Task: estimate the G0W0+BSE result for Hf2SiGeO8 [C222].
Answer: binding energy of the lowest direct exciton 0.685 eV and refractive index at 589 nm with excitons 2.002

Task: estimate the HSE06+BSE result for Ca4SeS5 [Cm] (on the lattice of Ba4SeS5) (remark: doubtful: a control may not isolate what it is meant to, or may not be quite as described).
Answer: binding energy of the lowest direct exciton 0.521 eV and energy of the lowest bright exciton 2.317 eV